{"formula": "cubic GaP(110) surface", "case": "11.5 Å thick film", "xc": "PBE+D3(BJ)", "surface energy [J/m²]": 1.0, "measured": "surface energy = 0.94 J/m² ((110) face, fracture energy, fracture experiments)"}